Simulation summary

## NaAcFeH$_6$ in P3m1, no. 156, neutral Na$_{\mathrm{Fe}}$ defect, 54-atom cell
HSE06 results
net μ$_{spin}$ per cell: 1 Bohr magnetons
largest local magnetic moment (spin contribution): 0.563 Bohr magnetons

## SrMnCr2O8 in P-3, Mo substituting for Cr, 1 in 6
r2SCAN-L results
remark: not the ground state
net μ$_{spin}$ per cell: 15 Bohr magnetons
largest local magnetic moment (spin contribution): 4.222 Bohr magnetons